First-principles data

Crystal, Method, Remark, Segregation energy referenced to the solute's lowest-energy site in bulk Cu (negative values favor segregation) [eV]
C diffusion along the Σ7 (111) twist grain boundary in fcc Cu, RPBE, the same calculation in r2SCAN missed its lab check, -0.45